{"compound": "Al₂AsSb", "space_group": "Cm", "system": "Te_Sb center (site 2 of 3), site fraction 1/8", "method": "HISS", "remark": "doubtful", "average DOS within approximately ±0.4 eV of the Fermi level [states/eV per atom]": 0.182}
{"compound": "Ag₄Ba₃La(110)", "space_group": "P4/mmm", "system": "13.9 Å thick film", "method": "hybrid DFT (HSE06)", "average DOS within approximately ±0.2 eV of the Fermi level [states/eV per atom]": 0.829}
{"compound": "O₃SnZn", "space_group": "Pnc2", "system": "Va_O⁰ center (site 2 of 4), periodic cell with 40 atoms", "method": "DFT (r2SCAN)", "average outward displacement of the defect's nearest neighbors [Å]": 0.005, "displacement d_max of the most displaced host atom [Å]": 0.219}
{"compound": "α-Cu3V2O8", "space_group": "P-1", "system": "(001) surface, 18.2 Å film", "method": "DFT (r2SCAN)", "mean nearest-neighbour distance [Å]": 1.754, "geometric slab thickness excluding atomic radii [Å]": 16.66, "smallest interatomic separation [Å]": 1.661}
{"compound": "GeSiSn₂", "space_group": "Cm", "system": "Va_Si⁰ center (site 3 of 3), periodic cell with 24 atoms", "method": "HISS", "average DOS within approximately ±0.4 eV of the Fermi level [states/eV per atom]": 0.138}
{"compound": "InAl2NAs2", "space_group": "Cm", "system": "(010) surface, 7.5 Å film", "method": "DFT (r2SCAN)", "electron affinity [eV]": 3.76}
{"compound": "MoRh₄Zr₅(110)", "space_group": "P4/mmm", "system": "7.0 Å thick film", "method": "vdW-DF2", "electron work function [eV]": 3.81}
{"compound": "Ga4PSb3", "space_group": "R3m", "system": "Sn substituting for Ga (site 1 of 4), 1 in 16", "method": "DFT (r2SCAN)", "average DOS within approximately ±0.4 eV of the Fermi level [states/eV per atom]": 0.142}